RPBE//r²SCAN+rVV10 predicts that the reaction Hf(NMe2)4 → Hf(NMe2)3* + NMe2* (Hf(NMe2)4 = tetrakis(dimethylamido)hafnium) on Ru(0001) + (2×2)-O_hcp at θ = 1/4 (slab cell with a surface area of 1.01 nm²) (remark: r2SCAN+rVV10 missed its lab check on barriers; an approximate top, which may be no true saddle; crowded by its periodic images; the saddle may be that of another motion) has an activation barrier relative to the adsorbed state of 0.15 eV and a transition-state level, with the zero of energy at the separated reactants of 0.94 eV.